First-principles data

[r²SCAN] In5N2P3 (Cm): unit cell dimension a = 6.778 Å, b-axis length = 3.913 Å, lattice parameter c = 16.34 Å
[GGA-PBEsol] Hf₂CSi (Pmn2₁), Bi substituting for Si, 1 in 8: unit cell dimension a = 3.205 Å, b-axis length = 7.155 Å, lattice parameter c = 5.579 Å, mean dopant-site bond length (CN = 9) = 2.961 Å, relative change in volume per atom = 3.558 %
[GGA-PBEsol] Mn₂CdSi (P4/mmm), In substituting for Si, 12.5% In: unit cell dimension a = 2.770 Å, lattice parameter c = 7.183 Å, mean dopant-site bond length (CN = 12) = 2.677 Å, relative change in volume per atom = 2.985 %
[GGA-PBE] SnSiO₄ (P4̄2₁m): unit cell dimension a = 4.523 Å, lattice parameter c = 5.975 Å, volumetric mass density = 5.727 g/cm^3, average nearest-neighbor distance ⟨d_NN⟩ = 1.845 Å, min. internuclear distance = 1.804 Å
[GGA-PBEsol] ScInO₃ (R3c): unit cell dimension a = 5.402 Å, lattice parameter c = 14.42 Å, volumetric mass density = 5.682 g/cm^3, average nearest-neighbor distance ⟨d_NN⟩ = 2.071 Å, min. internuclear distance = 2.057 Å
[GGA-PBEsol] Zr₂NbC₂N (P3̄m1): unit cell dimension a = 3.230 Å, lattice parameter c = 7.857 Å, volumetric mass density = 7.331 g/cm^3, average nearest-neighbor distance ⟨d_NN⟩ = 2.269 Å, min. internuclear distance = 2.254 Å
[GGA-PBE] GaAl₄P₅ (I4̄): unit cell dimension a = 8.706 Å, lattice parameter c = 5.506 Å, volumetric mass density = 2.647 g/cm^3, average nearest-neighbor distance ⟨d_NN⟩ = 2.383 Å, min. internuclear distance = 2.382 Å
[PBE+D3(BJ)] Al₄TeSeS₂ (P3m1), Sn substituting for Al (site 3 of 4), 1 in 16: unit cell dimension a = 3.749 Å, lattice parameter c = 16.13 Å, mean dopant-site bond length (CN = 4) = 2.605 Å, relative change in volume per atom = 0.937 %
[GGA-PBE] TiPtSi₂ (Pmn2₁), Ta substituting for Ti, 25% Ta: unit cell dimension a = 3.557 Å, b-axis length = 5.549 Å, lattice parameter c = 6.350 Å, mean dopant-site bond length (CN = 10) = 2.742 Å, relative change in volume per atom = 0.911 %
[GGA-PBE] Ga₆P₅As (Pm), Al substituting for Ga (site 3 of 6), 1 in 12: unit cell dimension a = 6.793 Å, b-axis length = 3.921 Å, lattice parameter c = 9.597 Å, mean dopant-site bond length (CN = 4) = 2.405 Å, relative change in volume per atom = 0.032 %
[GGA-PBE] In4AlAs5 (Cm): unit cell dimension a = 7.470 Å, b-axis length = 4.313 Å, lattice parameter c = 17.78 Å
[GGA-PBEsol] Pb₃CdSe₄ (R3̄m), Al substituting for Pb (site 1 of 2), 1 in 12: unit cell dimension a = 4.223 Å, lattice parameter c = 40.87 Å, mean dopant-site bond length (CN = 6) = 2.656 Å, relative change in volume per atom = -1.810 %
[GGA-PBEsol] Pt₃PdSi₄ (Pm), Fe substituting for Pt (site 2 of 3), 1 in 12: unit cell dimension a = 5.526 Å, b-axis length = 3.538 Å, lattice parameter c = 5.963 Å, mean dopant-site bond length (CN = 10) = 2.563 Å, relative change in volume per atom = -1.531 %
[GGA-PBEsol] Mg6SiGe2 (Immm): unit cell dimension a = 4.492 Å, b-axis length = 6.346 Å, lattice parameter c = 13.46 Å
[GGA-PBE] zinc-blende AlP (F-43m), Zn substituting for Al, 1 in 16: unit cell dimension a = 5.504 Å, mean dopant-site bond length (CN = 4) = 2.386 Å, relative change in volume per atom = -0.096 %
[GGA-PBEsol] MgPd₆Au (P4/mmm): unit cell dimension a = 3.916 Å, lattice parameter c = 7.821 Å